With MS-PBEl, we obtain for tetragonal MgYSc2O in P4/mmm a volume of 20.0 Å^3/atom. With DFT (PBEsol), we obtain for orthorhombic HgP2 in Pna21 (ε_[001] = +1.5%, uniaxial) (remark: without LO-TO splitting) a highest optical phonon frequency at Γ of 454 cm^-1. With DFT (PBEsol), we obtain for rhombohedral Ir2NiAu2 in R-3m (remark: without LO-TO splitting) a highest optical phonon frequency at Γ of 241 cm^-1. Calculations on Ta2Zr in C2/m with hybrid DFT (HSE06) yield a calculated energy band gap of 0.00 eV. Calculations on Y3AlO in Pm-3m with hybrid DFT (HSE06) yield a bulk modulus of 88 GPa. With MN15-L, we obtain for tetragonal Li2TlAlSe4 in I-4 a calculated energy band gap of 2.15 eV. With DFT (r2SCAN), we obtain for monoclinic Ca4Pd4ZnCd in C2/m a formation energy per atom of -0.69 eV per atom. With rigid-ion Morse (force field), we obtain for SrCa3Ge2O8 in Pm a modulus of rigidity (Hill average) of 68.47 GPa, an E_VRH of 176.8 GPa, a Poisson's ratio from the Hill-averaged bulk and shear moduli of 0.291, a polycrystalline longitudinal elastic wave velocity vl of 7.107 km s⁻¹, an aggregate shear-wave velocity VS of 3.859 km s⁻¹ and a Debye temperature from elastic constants of 553.6 K. With DFT-LDA, we obtain for trigonal Sn2GeSi9 in P3m1 a lowest ω_opt(Γ) (< 0 if imaginary) of 41.03 cm^-1. Calculations on Pb2HfNbO6 in R3m with HSE03 (remark: doubtful: a missing or small moment may come from starting with too little spin, or none) yield a calculated energy band gap of 0.00 eV. With DFT-LDA, we obtain for rhombohedral SrPdH6 in R-3m a mean electronic dielectric constant ε∞ of 5.575, a n_avg (long-wavelength limit, mean over directions) of 2.361 and a birefringence Δn (ne − no) of 0.083. Calculations on monoclinic BaPAs in P21/m with DFT (PBEsol) yield a bulk modulus of 43 GPa.